Crystal & Symmetry & System & Functional & Remark & Result \\
\hline
rhombohedral Cu2NiCa & R3m & - & HSE06 & - & density of states within about 0.2 eV of the Fermi energy 0.336 states/eV per atom; average Fermi velocity 7.466 10⁵ m/s; Voigt–Reuss–Hill shear modulus 27.00 GPa; VRH Young's modulus 70.69 GPa; C11 145.8 GPa; C12 58.36 GPa \\
rhombohedral KCsBr2 & R-3m & P = 2 GPa & HSE06 & - & relative volume change -11.40 % \\
trigonal IrSF & P3m1 & P = 6 GPa & vdW-DF-C09 & - & minimum optical phonon frequency ω_min at the Γ point (imaginary modes negative) 278.0 cm-1 \\
trigonal NiRbAsF6 & P3 & fixed RbNiSbF6 cell & r²SCAN & - & magnetic moment per atom 0.22 μ_B/atom \\
Zr4RuPd & P4/mmm & - & WC & - & V/N 19.0 Å^3/atom \\
hexagonal Ca3BPO3 & P6_3/mmc & - & DD-r2SCANH & - & calculated direct band gap 4.093 eV \\
monoclinic Zn10TiZr & C2/m & - & PET-OMat-S (machine-learned potential) & - & bulk modulus B 88 GPa \\
triclinic C5H3ClN2O2 & P1 & - & HSE06+D3(BJ) & - & minimum optical phonon frequency ω_min at the Γ point (imaginary modes negative) 55.94 cm-1 \\
rhombohedral ZnCo4Hf3 & R-3m & - & PBEsol & - & V/N 14.2 Å^3/atom \\
tetragonal Cu2CoCaO4 & P4/mmm & - & r²SCAN & doubtful & formation energy -1.37 eV/atom \\
tetragonal NbNaK2O4 & I-4 & - & HSE06 & - & calculated direct band gap 5.504 eV \\
Al7P2N3Sb2 & R3m & - & PET-MAD-S 1.6 (machine-learned potential) & - & minimum optical phonon frequency ω_min at the Γ point (imaginary modes negative) -43.86 cm-1 \\
Heusler GaMnCo2 & - & biaxial ε_∥ = -2%, (111) plane & N12 & - & V/N 10.9 Å^3/atom \\
monoclinic NiCu2SiO4 & P2/m & - & r²SCAN & - & V/N 10.0 Å^3/atom \\
orthorhombic V2Mg3O8 & Cmce & - & PBEsol & - & V/N 11.0 Å^3/atom \\
cubic GaCu2Zr & Fm-3m & - & PET-OMAD-S (machine-learned potential) & without LO-TO splitting & top zone-centre optical mode 211 cm-1 \\